Calculated properties

At the r2SCAN+rVV10 level, HfO2 (polar orthorhombic Pca2₁) doped with La on 6.25% of the cation sublattice and charge-balanced by vacancies on 1.56% of O sites (lattice-matched to the polar phase's (111) plane under -3% biaxial strain, own minimum-energy orientation, cation disorder from a single Hf30La2O63 SQS) shows a mean net Bader charge of La of 2.14 e, a mean net Bader charge of Hf of 2.71 e and a mean net Bader charge of O of -1.36 e. According to r2SCAN+rVV10, cation–anion co-doped tetragonal Hf0.5Zr0.5O2 (P42/nmc) with La on 6.25% of cation sites and Cl on 3.12% of anion sites (zero external stress, random alloy modelled by one Hf15Zr15La2O62Cl2 SQS) (remark: the tetragonal cell is distorted, and is tetragonal only on average) has a mean net Bader charge of La of 2.16 e, a mean net Bader charge of Hf of 2.73 e, a mean net Bader charge of Zr of 2.67 e, a mean net Bader charge of Cl of -0.71 e and a mean net Bader charge of O of -1.35 e.